Relaxed structures from a DFT study of the reaction O-H* + AlMe3 → O-AlMe2* + CH4 (first ligand exchange) on hydroxylated monoclinic HfO2(-111), with 2.3 terminal OH, 2.3 bridging OH and 2.3 H2O per nm²

They can include metastable forms and reference structures, such as a clean host or a free molecule. Learned potentials proposed many of the starting structures, and made any amorphous part.

A slab (AlC3H33Hf36O84), relaxed in r2SCAN+rVV10 with the first 54 atoms held:
157
Lattice="11.8704 0 0 -4.9449 11.0328 0 0 0 27.5" pbc="T T F"
H 5.781 0.335 6.001
H 0.175 4.016 6.001
H 6.436 7.677 6
H 2.74 1.61 6.149
H 3.403 8.965 6.148
O 3.085 2.509 6.249
H 2.27 3.106 6.204
H 9.008 5.277 6.155
H 8.532 6.772 6.205
O 3.746 9.864 6.249
H 2.931 10.46 6.204
O -2.521 6.178 6.25
O 6.57 0.337 6.549
O 7.226 7.679 6.548
O 0.965 4.016 6.55
H 7.351 2.435 6.778
H 1.745 6.111 6.779
H -3.86 9.795 6.774
O 7.866 3.129 7.224
O 2.26 6.805 7.224
O -3.345 10.486 7.223
O 10.631 0.476 7.784
O 5.025 4.154 7.785
O -0.58 7.831 7.784
O 4.208 0.469 7.934
O -1.397 4.146 7.936
O 4.867 7.824 7.935
Hf 9.511 2.274 8.338
Hf 3.906 5.952 8.338
Hf -1.699 9.63 8.337
Hf 3.778 2.548 8.42
Hf -1.828 6.225 8.42
Hf 4.438 9.903 8.42
O 8.237 0.675 8.486
O 2.632 4.353 8.487
O -2.974 8.031 8.483
Hf 6.253 0.118 8.597
O 1.75 1.951 8.561
Hf 0.649 3.796 8.598
O 8.016 5.628 8.565
Hf 6.913 7.473 8.598
O 2.41 9.307 8.561
Hf 0.501 0.396 8.899
Hf 6.766 4.074 8.9
Hf 1.161 7.751 8.899
O 5.815 2.093 9.198
O 0.21 5.771 9.199
O 6.476 9.449 9.198
O -0.583 2.231 9.48
O 5.682 5.909 9.48
O 0.077 9.586 9.479
O 8.479 3.11 9.806
O 2.873 6.789 9.806
O -2.731 10.466 9.805
O 3.743 2.859 10.463
O -1.859 6.547 10.457
O 4.407 10.217 10.453
O 6.621 0.181 10.844
O 1.02 3.843 10.84
O 7.284 7.517 10.838
O 0.204 0.295 11.023
O 6.471 3.971 11.023
O 0.858 7.65 11.025
Hf 5.454 2 11.357
Hf -0.139 5.675 11.358
Hf 6.13 9.347 11.355
O -1.405 4.089 11.542
O 4.198 0.414 11.572
Hf -0.266 2.3 11.613
Hf 5.997 5.978 11.623
O 4.863 7.77 11.573
Hf 0.394 9.66 11.639
O 9.65 1.69 11.845
Hf 8.518 3.507 11.799
O 4.046 5.362 11.829
Hf 2.902 7.172 11.802
Hf -2.697 10.841 11.815
O -1.55 9.032 11.86
Hf 8.399 0.097 12.026
Hf -2.816 7.448 12.043
Hf 2.789 3.786 12.051
O 1.766 1.811 12.387
O 8.026 5.493 12.391
O 2.43 9.174 12.368
O 7.235 1.955 12.595
O 1.633 5.62 12.567
O -3.972 9.293 12.565
O 5.158 10.246 12.931
O 4.513 2.896 12.956
O -1.137 6.502 12.953
O -0.225 2.75 13.622
O 6.032 6.37 13.636
O 0.443 10.104 13.645
O 8.859 3.583 13.921
O 3.267 7.25 13.922
O -2.348 10.922 13.951
O 8.048 0.013 14.177
O 2.425 3.709 14.195
O -3.171 7.37 14.199
Hf 1.487 1.719 14.498
Hf 7.758 5.405 14.522
Hf 2.152 9.056 14.494
O 0.847 7.511 14.58
O 0.218 0.158 14.722
Hf 7.612 1.996 14.72
Hf 2.017 5.706 14.785
Hf -3.602 9.35 14.79
O 6.519 3.831 14.854
Hf 4.485 3.251 14.99
Hf -1.113 6.932 14.98
O 6.287 8.786 14.962
Hf 5.136 10.593 14.96
O 5.673 1.422 15.055
Hf -1.258 3.533 15.113
O 0.079 5.109 15.134
Hf 4.995 7.201 15.119
Hf -0.601 10.878 15.167
O 4.064 5.282 15.426
O -1.562 8.986 15.436
O 9.582 1.666 15.472
O 3.22 1.671 15.584
O -2.375 5.312 15.636
O 3.894 9.012 15.619
O 0.305 2.502 16.197
O 6.652 6.323 16.209
O 1.063 9.841 16.162
O 2.024 6.435 16.729
H 7.171 6.987 16.687
O -3.868 9.314 16.849
H 0.811 2.957 16.886
H 1.577 10.254 16.862
O 7.345 2.018 16.963
H 11.149 0.645 17.115
H 0.592 6.828 17.1
O -0.375 7.167 17.088
O 5.867 10.766 17.1
H 6.492 2.494 17.195
O 5.028 3.257 17.187
H -0.286 8.128 17.172
H 6.695 10.186 17.171
H 5.27 4.181 17.342
H 4.904 0.475 17.433
H 2.581 6.008 17.385
H -3.081 9.334 17.4
H 3.116 0.289 17.616
H 8.042 2.251 17.583
H 2.141 3.868 17.615
C 4.051 0.553 18.122
Al 4.073 2.497 18.632
C 2.302 3.407 18.601
H 1.474 2.716 18.796
H -0.707 10.857 18.915
H 2.198 4.219 19.328
H 6.207 2.378 20.117
C 5.237 2.887 20.179
H 5.45 3.956 20.297
H 4.788 2.562 21.124

A slab (AlC3H33Hf36O84), relaxed in r2SCAN+rVV10 with the first 54 atoms held:
157
Lattice="11.8704 0 0 -4.9449 11.0328 0 0 0 27.5" pbc="T T F"
H 5.781 0.335 6.001
H 0.175 4.016 6.001
H 6.436 7.677 6
H 2.74 1.61 6.149
H 3.403 8.965 6.148
O 3.085 2.509 6.249
H 2.27 3.106 6.204
H 9.008 5.277 6.155
H 8.532 6.772 6.205
O 3.746 9.864 6.249
H 2.931 10.46 6.204
O -2.521 6.178 6.25
O 6.57 0.337 6.549
O 7.226 7.679 6.548
O 0.965 4.016 6.55
H 7.351 2.435 6.778
H 1.745 6.111 6.779
H -3.86 9.795 6.774
O 7.866 3.129 7.224
O 2.26 6.805 7.224
O -3.345 10.486 7.223
O 10.631 0.476 7.784
O 5.025 4.154 7.785
O -0.58 7.831 7.784
O 4.208 0.469 7.934
O -1.397 4.146 7.936
O 4.867 7.824 7.935
Hf 9.511 2.274 8.338
Hf 3.906 5.952 8.338
Hf -1.699 9.63 8.337
Hf 3.778 2.548 8.42
Hf -1.828 6.225 8.42
Hf 4.438 9.903 8.42
O 8.237 0.675 8.486
O 2.632 4.353 8.487
O -2.974 8.031 8.483
Hf 6.253 0.118 8.597
O 1.75 1.951 8.561
Hf 0.649 3.796 8.598
O 8.016 5.628 8.565
Hf 6.913 7.473 8.598
O 2.41 9.307 8.561
Hf 0.501 0.396 8.899
Hf 6.766 4.074 8.9
Hf 1.161 7.751 8.899
O 5.815 2.093 9.198
O 0.21 5.771 9.199
O 6.476 9.449 9.198
O -0.583 2.231 9.48
O 5.682 5.909 9.48
O 0.077 9.586 9.479
O 8.479 3.11 9.806
O 2.873 6.789 9.806
O -2.731 10.466 9.805
O 3.746 2.864 10.462
O -1.858 6.545 10.457
O 4.406 10.216 10.453
O 6.623 0.183 10.842
O 1.021 3.846 10.843
O 7.284 7.516 10.836
O 0.203 0.295 11.023
O 6.471 3.971 11.024
O 0.859 7.65 11.025
Hf 5.454 1.999 11.357
Hf -0.139 5.676 11.358
Hf 6.129 9.347 11.354
O -1.404 4.09 11.549
O 4.196 0.414 11.555
Hf -0.266 2.299 11.616
Hf 5.998 5.977 11.624
O 4.863 7.769 11.573
Hf 0.394 9.663 11.634
O 9.649 1.69 11.844
Hf 8.519 3.507 11.8
O 4.046 5.361 11.837
Hf 2.903 7.174 11.803
Hf -2.697 10.842 11.814
O -1.548 9.033 11.862
Hf 8.398 0.096 12.029
Hf -2.818 7.45 12.041
Hf 2.789 3.783 12.051
O 1.765 1.812 12.384
O 8.029 5.493 12.391
O 2.427 9.172 12.37
O 7.237 1.957 12.596
O 1.63 5.625 12.574
O -3.971 9.291 12.561
O 5.157 10.243 12.931
O 4.505 2.877 12.956
O -1.13 6.514 12.954
O -0.229 2.734 13.626
O 6.036 6.377 13.632
O 0.455 10.135 13.632
O 8.864 3.591 13.93
O 3.252 7.253 13.925
O -2.344 10.925 13.946
O 8.04 0.009 14.176
O 2.428 3.708 14.194
O -3.173 7.366 14.195
Hf 1.49 1.715 14.496
Hf 7.759 5.406 14.526
Hf 2.155 9.073 14.504
O 0.224 0.152 14.72
Hf 7.613 2.003 14.721
O 0.845 7.517 14.651
O 6.499 3.841 14.796
Hf 2.013 5.702 14.782
Hf -3.596 9.35 14.789
Hf 4.485 3.253 14.99
Hf -1.115 6.942 14.973
O 6.298 8.78 14.968
Hf 5.14 10.589 14.959
O 5.694 1.424 15.098
Hf -1.261 3.523 15.116
O 0.078 5.085 15.095
Hf 4.996 7.203 15.112
Hf -0.594 10.876 15.164
O 9.591 1.63 15.444
O 4.048 5.291 15.436
O -1.555 8.983 15.411
O 3.225 1.671 15.582
O 3.905 9.001 15.612
O -2.369 5.323 15.654
O 0.303 2.491 16.203
O 6.646 6.317 16.208
O 1.071 9.883 16.153
H 7.162 6.984 16.684
O 1.973 6.404 16.759
H 0.847 9.24 16.836
O -3.843 9.312 16.848
O 7.518 2.493 16.923
H 0.816 2.934 16.894
H 11.166 0.645 17.104
H 0.589 6.715 17.112
O -0.42 6.997 17.134
O 5.882 10.767 17.099
H 6.578 2.74 17.169
O 5.024 3.297 17.176
H 6.708 10.188 17.172
H 5.195 4.236 17.333
H 2.524 5.975 17.417
H -3.041 9.345 17.379
H 4.97 0.377 17.514
H 3.163 0.297 17.589
H 7.878 1.881 17.572
H 2.153 3.841 17.609
H -0.878 6.364 17.695
C 4.079 0.547 18.137
Al 4.101 2.491 18.618
C 2.318 3.391 18.599
H 1.496 2.694 18.803
H -0.772 10.876 18.97
H 2.216 4.208 19.322
H 6.246 2.44 20.098
C 5.259 2.913 20.162
H 5.438 3.989 20.279
H 4.824 2.573 21.108

A slab (AlC3H33Hf36O84), relaxed in r2SCAN+rVV10 with the first 54 atoms held:
157
Lattice="11.8704 0 0 -4.9449 11.0328 0 0 0 27.5" pbc="T T F"
H 5.781 0.335 6.001
H 0.175 4.016 6.001
H 6.436 7.677 6
H 2.74 1.61 6.149
H 3.403 8.965 6.148
O 3.085 2.509 6.249
H 2.27 3.106 6.204
H 9.008 5.277 6.155
H 8.532 6.772 6.205
O 3.746 9.864 6.249
H 2.931 10.46 6.204
O -2.521 6.178 6.25
O 6.57 0.337 6.549
O 7.226 7.679 6.548
O 0.965 4.016 6.55
H 7.351 2.435 6.778
H 1.745 6.111 6.779
H -3.86 9.795 6.774
O 7.866 3.129 7.224
O 2.26 6.805 7.224
O -3.345 10.486 7.223
O 10.631 0.476 7.784
O 5.025 4.154 7.785
O -0.58 7.831 7.784
O 4.208 0.469 7.934
O -1.397 4.146 7.936
O 4.867 7.824 7.935
Hf 9.511 2.274 8.338
Hf 3.906 5.952 8.338
Hf -1.699 9.63 8.337
Hf 3.778 2.548 8.42
Hf -1.828 6.225 8.42
Hf 4.438 9.903 8.42
O 8.237 0.675 8.486
O 2.632 4.353 8.487
O -2.974 8.031 8.483
Hf 6.253 0.118 8.597
O 1.75 1.951 8.561
Hf 0.649 3.796 8.598
O 8.016 5.628 8.565
Hf 6.913 7.473 8.598
O 2.41 9.307 8.561
Hf 0.501 0.396 8.899
Hf 6.766 4.074 8.9
Hf 1.161 7.751 8.899
O 5.815 2.093 9.198
O 0.21 5.771 9.199
O 6.476 9.449 9.198
O -0.583 2.231 9.48
O 5.682 5.909 9.48
O 0.077 9.586 9.479
O 8.479 3.11 9.806
O 2.873 6.789 9.806
O -2.731 10.466 9.805
O 3.739 2.843 10.464
O -1.868 6.528 10.456
O 4.398 10.196 10.46
O 6.618 0.172 10.848
O 1.016 3.835 10.843
O 7.277 7.517 10.837
O 0.203 0.291 11.022
O 6.472 3.966 11.023
O 0.862 7.65 11.021
Hf 5.452 1.997 11.363
Hf -0.141 5.676 11.36
Hf 6.126 9.345 11.362
O 4.201 0.413 11.604
Hf -0.265 2.291 11.616
O -1.398 4.092 11.593
Hf 6.001 5.968 11.617
O 4.868 7.767 11.614
Hf 0.391 9.653 11.634
O 9.638 1.684 11.808
Hf 8.518 3.498 11.8
O 4.043 5.356 11.81
Hf 2.902 7.16 11.807
O -1.563 9.039 11.822
Hf -2.701 10.839 11.816
Hf 8.4 0.09 12.034
Hf -2.818 7.454 12.038
Hf 2.791 3.777 12.051
O 1.765 1.802 12.402
O 8.035 5.487 12.391
O 2.425 9.16 12.388
O 7.233 1.942 12.598
O 1.631 5.617 12.564
O -3.978 9.292 12.572
O -1.101 6.598 12.932
O 5.177 10.284 12.943
O 4.527 2.914 12.957
O -0.275 2.624 13.63
O 6.013 6.291 13.632
O 0.409 10.025 13.652
O 8.834 3.559 13.923
O 3.234 7.223 13.938
O -2.387 10.888 13.958
O 2.425 3.687 14.182
O -3.18 7.346 14.189
O 3.094 11.02 14.186
Hf 1.466 1.704 14.525
Hf 7.747 5.379 14.531
Hf 2.142 9.045 14.513
Hf 7.603 1.974 14.722
Hf 1.988 5.645 14.804
O 0.888 7.486 14.819
Hf -3.616 9.318 14.805
O 0.223 0.138 14.915
O 6.517 3.806 14.92
O -0.005 5.089 14.884
O 6.266 8.757 14.871
O 5.654 1.396 15.013
Hf 4.476 3.232 15.009
Hf -1.138 6.902 14.972
Hf 5.141 10.586 14.984
Hf -1.27 3.506 15.107
Hf 4.996 7.172 15.091
Hf -0.623 10.852 15.157
O 9.573 1.632 15.478
O 4.036 5.299 15.471
O -1.573 8.962 15.462
O 3.225 1.646 15.563
O 9.484 5.293 15.641
O 3.876 8.975 15.655
O 0.398 2.687 16.169
O 6.658 6.348 16.194
O 1.07 9.914 16.189
H 0.904 3.377 16.633
H 7.181 7.04 16.635
H 1.58 10.514 16.745
O 1.648 5.432 16.836
O -3.942 9.079 16.85
O 7.315 1.86 16.957
O -0.465 6.921 17.139
H 6.466 2.324 17.206
O 4.966 3.149 17.188
H 0.354 6.329 17.193
H 6.64 9.917 17.183
O 5.736 10.393 17.169
H -0.144 7.822 17.284
H 5.241 4.053 17.399
H -3.167 9.173 17.414
H 2.376 5.332 17.455
H 7.996 2.057 17.608
H 5.124 9.804 17.622
H -0.481 10.964 17.604
H 2.741 0.45 17.679
C 3.7 0.452 18.206
Al 4.273 2.298 18.742
H 1.918 3.447 18.752
H -1.352 10.836 19.085
C 2.817 3.475 19.376
H 3.127 4.526 19.456
H 6.567 1.414 19.666
H 6.499 3.168 19.837
C 5.896 2.252 19.893
H 2.492 3.193 20.384
H 5.632 2.139 20.95

A slab (AlC3H33Hf36O84), relaxed in r2SCAN+rVV10 with the first 54 atoms held:
157
Lattice="11.8704 0 0 -4.9449 11.0328 0 0 0 27.5" pbc="T T F"
H 5.781 0.335 6.001
H 0.175 4.016 6.002
H 6.436 7.677 6
H 2.74 1.61 6.149
H 3.403 8.965 6.148
O 3.085 2.509 6.249
H 2.27 3.106 6.204
H 9.008 5.277 6.155
O -2.521 6.178 6.25
H 8.532 6.772 6.204
O 3.746 9.864 6.249
H 2.93 10.46 6.204
O 6.57 0.337 6.549
O 7.226 7.679 6.548
O 0.964 4.016 6.55
H 7.351 2.435 6.778
H 1.745 6.111 6.779
H -3.86 9.795 6.774
O 7.866 3.129 7.224
O 2.26 6.805 7.224
O -3.345 10.486 7.223
O 10.631 0.476 7.784
O 5.026 4.154 7.785
O -0.58 7.831 7.784
O 4.208 0.469 7.934
O -1.398 4.146 7.936
O 4.867 7.824 7.936
Hf 9.511 2.274 8.338
Hf 3.906 5.952 8.338
Hf -1.699 9.63 8.337
Hf 3.778 2.548 8.42
Hf -1.828 6.225 8.42
Hf 4.438 9.903 8.42
O 8.237 0.675 8.486
O 2.632 4.353 8.487
O -2.974 8.031 8.483
Hf 6.253 0.118 8.598
O 1.75 1.951 8.561
Hf 0.649 3.796 8.598
O 8.016 5.628 8.565
Hf 6.913 7.473 8.598
O 2.41 9.307 8.561
Hf 0.501 0.396 8.9
Hf 6.766 4.074 8.9
Hf 1.161 7.751 8.899
O 5.815 2.093 9.198
O 0.21 5.771 9.199
O 6.476 9.449 9.198
O -0.583 2.231 9.48
O 5.682 5.909 9.48
O 0.077 9.586 9.479
O 8.479 3.11 9.806
O 2.873 6.789 9.806
O -2.731 10.466 9.805
O 3.744 2.86 10.463
O -1.859 6.548 10.457
O 4.408 10.218 10.453
O 6.621 0.181 10.844
O 1.021 3.843 10.841
O 7.285 7.518 10.838
O 0.204 0.295 11.023
O 6.471 3.972 11.023
O 0.858 7.65 11.026
Hf 5.455 2 11.356
Hf -0.139 5.676 11.358
Hf 6.13 9.348 11.355
O -1.405 4.089 11.541
O 4.198 0.414 11.571
Hf -0.265 2.3 11.613
Hf 5.996 5.979 11.623
O 4.863 7.771 11.571
Hf 0.394 9.661 11.639
O 9.651 1.69 11.846
Hf 8.52 3.507 11.799
O 4.046 5.363 11.831
Hf 2.902 7.172 11.802
Hf -2.697 10.841 11.815
O -1.549 9.032 11.861
Hf 8.399 0.097 12.026
Hf -2.816 7.449 12.043
Hf 2.789 3.785 12.051
O 1.767 1.811 12.387
O 8.026 5.493 12.39
O 2.431 9.175 12.368
O 7.235 1.955 12.595
O 1.633 5.62 12.567
O -3.971 9.293 12.565
O 5.158 10.244 12.932
O 4.513 2.895 12.955
O -1.137 6.502 12.954
O -0.223 2.753 13.621
O 6.034 6.374 13.635
O 0.444 10.105 13.645
O 8.86 3.584 13.921
O 3.268 7.252 13.921
O -2.347 10.923 13.952
O 8.049 0.013 14.177
O 2.426 3.709 14.195
O -3.17 7.371 14.2
Hf 1.489 1.719 14.498
Hf 7.759 5.405 14.521
Hf 2.153 9.057 14.494
O 0.848 7.511 14.579
O 0.217 0.16 14.718
Hf 7.613 1.997 14.72
O 6.518 3.833 14.847
Hf 2.018 5.707 14.783
Hf -3.601 9.352 14.791
Hf 4.485 3.252 14.989
Hf -1.112 6.933 14.98
O 6.29 8.787 14.969
Hf 5.136 10.595 14.961
O 5.674 1.423 15.056
Hf -1.257 3.534 15.112
O 0.081 5.109 15.136
Hf 4.995 7.202 15.119
Hf -0.6 10.879 15.168
O 4.064 5.283 15.423
O -1.561 8.987 15.437
O 9.583 1.666 15.47
O 3.221 1.672 15.586
O -2.375 5.312 15.635
O 3.895 9.012 15.619
O 0.304 2.501 16.196
O 6.65 6.32 16.209
O 1.062 9.839 16.161
O 2.025 6.436 16.728
H 7.17 6.98 16.691
O -3.861 9.333 16.85
H 0.809 2.952 16.889
H 1.568 10.241 16.873
O 7.349 2.034 16.96
H 11.144 0.652 17.115
H 0.595 6.826 17.098
O -0.373 7.165 17.087
O 5.868 10.772 17.099
H 6.496 2.514 17.192
O 5.037 3.271 17.185
H -0.282 8.126 17.17
H 6.7 10.196 17.171
H 5.277 4.197 17.331
H 4.931 0.526 17.417
H 2.576 6.005 17.385
H -3.074 9.348 17.4
H 3.152 0.298 17.632
H 8.048 2.262 17.579
H 2.143 3.868 17.611
C 4.091 0.572 18.124
Al 4.086 2.516 18.637
C 2.304 3.404 18.595
H 1.484 2.699 18.779
H -0.637 10.873 18.907
H 2.179 4.21 19.327
H 6.23 2.46 20.114
C 5.241 2.93 20.183
H 5.413 4.006 20.307
H 4.807 2.582 21.126

A slab (AlC2H29Hf36O84), relaxed in r2SCAN+rVV10 with the first 54 atoms held:
152
Lattice="11.8704 0 0 -4.9449 11.0328 0 0 0 27.5" pbc="T T F"
H 5.781 0.335 6.001
H 0.175 4.016 6.001
H 6.436 7.677 6
H 2.74 1.61 6.149
H 3.403 8.965 6.148
O 3.085 2.509 6.249
H 2.27 3.106 6.204
H 9.008 5.277 6.155
H 8.532 6.772 6.205
O 3.746 9.864 6.249
H 2.931 10.46 6.204
O -2.521 6.178 6.25
O 6.57 0.337 6.549
O 7.226 7.679 6.548
O 0.965 4.016 6.55
H 7.351 2.435 6.778
H 1.745 6.111 6.779
H -3.86 9.795 6.774
O 7.866 3.129 7.224
O 2.26 6.805 7.224
O -3.345 10.486 7.223
O 10.631 0.476 7.784
O 5.025 4.154 7.785
O -0.58 7.831 7.784
O 4.208 0.469 7.934
O -1.397 4.146 7.936
O 4.867 7.824 7.935
Hf 9.511 2.274 8.338
Hf 3.906 5.952 8.338
Hf -1.699 9.63 8.337
Hf 3.778 2.548 8.42
Hf -1.828 6.225 8.42
Hf 4.438 9.903 8.42
O 8.237 0.675 8.486
O 2.632 4.353 8.487
O -2.974 8.031 8.483
Hf 6.253 0.118 8.597
O 1.75 1.951 8.561
Hf 0.649 3.796 8.598
O 8.016 5.628 8.565
Hf 6.913 7.473 8.598
O 2.41 9.307 8.561
Hf 0.501 0.396 8.899
Hf 6.766 4.074 8.9
Hf 1.161 7.751 8.899
O 5.815 2.093 9.198
O 0.21 5.771 9.199
O 6.476 9.449 9.198
O -0.583 2.231 9.48
O 5.682 5.909 9.48
O 0.077 9.586 9.479
O 8.479 3.11 9.806
O 2.873 6.789 9.806
O -2.731 10.466 9.805
O 3.741 2.851 10.458
O -1.864 6.532 10.463
O 4.4 10.208 10.458
O 6.62 0.162 10.837
O 1.015 3.85 10.843
O 7.282 7.515 10.842
O 0.202 0.293 11.023
O 6.469 3.971 11.023
O 0.867 7.646 11.025
Hf 5.466 1.993 11.358
Hf -0.15 5.677 11.366
Hf 6.124 9.351 11.359
O 4.206 0.414 11.596
Hf -0.266 2.299 11.622
O -1.404 4.092 11.588
Hf 6.001 5.972 11.617
O 4.864 7.769 11.591
Hf 0.396 9.649 11.618
O 9.651 1.683 11.827
Hf 8.511 3.484 11.813
O 4.038 5.364 11.818
Hf 2.908 7.17 11.807
O -1.56 9.037 11.821
Hf -2.701 10.84 11.806
Hf 8.393 0.1 12.04
Hf 2.791 3.776 12.034
Hf -2.812 7.454 12.049
O 1.768 1.81 12.382
O 8.036 5.483 12.397
O 2.432 9.163 12.396
O 7.233 1.937 12.571
O 1.624 5.618 12.597
O -3.974 9.292 12.568
O 4.509 2.918 12.939
O 5.164 10.265 12.94
O -1.091 6.582 12.959
O -0.238 2.692 13.636
O 6.013 6.336 13.629
O 0.423 10.014 13.628
O 8.845 3.543 13.947
O 3.233 7.229 13.936
O -2.369 10.912 13.931
O 8.039 0.005 14.194
O 2.438 3.682 14.187
O -3.176 7.363 14.197
Hf 1.488 1.699 14.506
Hf 7.748 5.383 14.518
Hf 2.142 9.062 14.528
O 0.229 0.14 14.797
Hf 7.602 1.976 14.805
O 6.496 3.827 14.836
Hf 1.986 5.653 14.769
Hf -3.612 9.334 14.796
O 5.615 1.426 14.917
O 0.905 7.494 14.871
O 6.273 8.772 14.926
Hf 4.474 3.228 14.972
O 0.028 5.096 15.021
Hf -1.14 6.918 15.017
Hf 5.133 10.585 14.974
Hf -1.268 3.499 15.136
Hf 4.994 7.19 15.1
Hf -0.608 10.868 15.092
O 9.643 1.623 15.475
O 4.007 5.315 15.494
O -1.568 9.001 15.451
O 3.224 1.633 15.631
O 9.48 5.307 15.615
O 3.88 8.983 15.637
O 0.399 2.553 16.17
O 6.641 6.319 16.199
O 1.042 10.014 16.195
H 0.895 3.159 16.735
H 7.16 7.002 16.656
H 1.559 10.696 16.655
O -3.914 9.136 16.847
O 7.285 1.781 16.854
O 1.768 5.372 16.925
O 5.166 3.285 17.147
O -0.606 7.014 17.144
O 5.836 10.642 17.138
H 11.111 0.514 17.24
H 5.977 2.683 17.196
H 5.522 4.181 17.239
H 6.654 10.053 17.194
H 2.644 5.344 17.326
H -0.299 7.923 17.259
H 8.069 1.791 17.411
H -3.123 9.119 17.392
H -1.561 4.003 17.661
Al 0.373 5.799 18.064
C -0.809 4.251 18.425
H -0.305 3.321 18.703
H -1.418 4.538 19.292
H 1.78 7.569 19.303
C 1.232 6.667 19.599
H 1.955 6.017 20.104
H 0.513 6.975 20.365

A slab (AlC2H29Hf36O84), relaxed in r2SCAN+rVV10 with the first 54 atoms held:
152
Lattice="11.8704 0 0 -4.9449 11.0328 0 0 0 27.5" pbc="T T F"
H 5.781 0.335 6.001
H 0.175 4.016 6.001
H 6.436 7.677 6
H 2.74 1.61 6.149
H 3.403 8.965 6.148
O 3.085 2.509 6.249
H 2.27 3.106 6.204
H 9.008 5.277 6.155
H 8.532 6.772 6.205
O 3.746 9.864 6.249
H 2.931 10.46 6.204
O -2.521 6.178 6.25
O 6.57 0.337 6.549
O 7.226 7.679 6.548
O 0.965 4.016 6.55
H 7.351 2.435 6.778
H 1.745 6.111 6.779
H -3.86 9.795 6.774
O 7.866 3.129 7.224
O 2.26 6.805 7.224
O -3.345 10.486 7.223
O 10.631 0.476 7.784
O 5.025 4.154 7.785
O -0.58 7.831 7.784
O 4.208 0.469 7.934
O -1.397 4.146 7.936
O 4.867 7.824 7.935
Hf 9.511 2.274 8.338
Hf 3.906 5.952 8.338
Hf -1.699 9.63 8.337
Hf 3.778 2.548 8.42
Hf -1.828 6.225 8.42
Hf 4.438 9.903 8.42
O 8.237 0.675 8.486
O 2.632 4.353 8.487
O -2.974 8.031 8.483
Hf 6.253 0.118 8.597
O 1.75 1.951 8.561
Hf 0.649 3.796 8.598
O 8.016 5.628 8.565
Hf 6.913 7.473 8.598
O 2.41 9.307 8.561
Hf 0.501 0.396 8.899
Hf 6.766 4.074 8.9
Hf 1.161 7.751 8.899
O 5.815 2.093 9.198
O 0.21 5.771 9.199
O 6.476 9.449 9.198
O -0.583 2.231 9.48
O 5.682 5.909 9.48
O 0.077 9.586 9.479
O 8.479 3.11 9.806
O 2.873 6.789 9.806
O -2.731 10.466 9.805
O 3.741 2.853 10.463
O -1.865 6.532 10.458
O 4.401 10.207 10.458
O 6.62 0.172 10.842
O 1.016 3.838 10.842
O 7.281 7.517 10.837
O 0.204 0.293 11.022
O 6.472 3.968 11.025
O 0.862 7.649 11.022
Hf 5.455 1.998 11.365
Hf -0.142 5.674 11.359
Hf 6.125 9.348 11.358
O 4.201 0.414 11.589
Hf -0.264 2.294 11.617
O -1.402 4.092 11.592
Hf 6.002 5.972 11.618
O 4.866 7.769 11.597
Hf 0.393 9.654 11.622
O 9.643 1.686 11.818
Hf 8.513 3.492 11.807
O 4.046 5.36 11.822
Hf 2.904 7.164 11.806
O -1.56 9.038 11.827
Hf -2.7 10.84 11.813
Hf 8.395 0.099 12.034
Hf 2.794 3.777 12.049
Hf -2.817 7.456 12.041
O 1.77 1.805 12.397
O 8.037 5.485 12.397
O 2.428 9.166 12.381
O 7.229 1.94 12.597
O 1.631 5.615 12.568
O -3.978 9.293 12.571
O -1.101 6.589 12.94
O 5.169 10.272 12.94
O 4.515 2.905 12.957
O -0.252 2.658 13.628
O 6.029 6.338 13.628
O 0.422 10.045 13.636
O 8.838 3.551 13.935
O 3.236 7.235 13.93
O -2.364 10.898 13.948
O 8.043 0.004 14.187
O 2.429 3.685 14.195
O -3.172 7.361 14.195
Hf 1.483 1.706 14.518
Hf 7.747 5.385 14.529
Hf 2.149 9.054 14.506
O 0.231 0.151 14.837
Hf 7.591 1.975 14.768
Hf 1.992 5.656 14.796
O 0.89 7.494 14.802
Hf -3.607 9.332 14.806
O 6.509 3.816 14.869
O 0.006 5.095 14.925
O 6.277 8.781 14.922
O 5.633 1.419 15.018
Hf 4.465 3.241 15.014
Hf -1.133 6.908 14.974
Hf 5.135 10.584 14.972
Hf -1.271 3.513 15.099
Hf 4.996 7.191 15.093
Hf -0.607 10.854 15.136
O 4.036 5.324 15.449
O 9.613 1.637 15.494
O -1.566 8.977 15.477
O 3.216 1.63 15.614
O 9.485 5.306 15.637
O 3.884 8.988 15.631
O 0.376 2.644 16.198
O 6.646 6.332 16.196
O 1.059 9.908 16.171
H 0.894 3.33 16.653
H 7.163 7.011 16.661
H 1.553 10.512 16.741
O 1.689 5.445 16.845
O 7.374 1.7 16.925
O -3.921 9.144 16.856
O 4.997 3.341 17.141
O -0.43 6.961 17.139
O 5.827 10.64 17.147
H 11.125 0.504 17.243
H 0.385 6.368 17.195
H -0.095 7.864 17.241
H 6.64 10.04 17.198
H 8.251 1.67 17.325
H 5.303 4.251 17.255
H 2.479 5.423 17.392
H -3.138 9.154 17.413
H 4.06 0.318 17.658
Al 5.979 2.132 18.063
C 4.801 0.582 18.428
H 0.36 10.691 18.727
H 4.177 0.878 19.282
H 7.419 3.887 19.294
C 6.821 3.018 19.596
H 7.491 2.36 20.158
H 6.083 3.384 20.317
